DFT results

SiO2(101) (α-cristobalite, 4.9 single silanols/nm²), band of the O-H stretch of hydrogen-bonded OH bonded to Si (mixed with the O-H stretch of weakly hydrogen-bonded OH bonded to Hf and Si; one mode per cell) at the reacting site after the step O-HfCl3* + Me2NNH2 → O-HfCl2(NHNMe2)* + HCl (earlier: HfCl4 binds at O-H and loses Cl as HCl), 1.6 nm² supercell / r2SCAN+rVV10 (remark: the product may have lower forms) / average bond length for the stretching mode: 0.968 Å / longitudinal Cartesian force constant between the bonded atoms: 46.1 eV/Å² / contribution of the assigned motion to the band: 71 % / hydrogen-bonding distance r(H···Cl): 2.29 Å